Formula & Symmetry & Case & Functional & IP [eV] \\
\hline
ordered Sn$_{0.25}$Si$_{0.75}$ & P3m1 & (11$\bar{2}$0)-oriented surface, 8.1 Å film, hydrogen-capped & DFT (LDA) & 4.84 \\